1. In2AlN3 (space group Immm), on the lattice of Sc2AlN3: DFT-r2SCAN hole mass (harmonic mean over directions) 0.536 m_e, shear modulus (Hill average) 161.7 GPa, Young's modulus (Hill average) 408.6 GPa, Poisson's ratio (Hill average) 0.263, longitudinal speed of sound in a polycrystal 7.965 km/s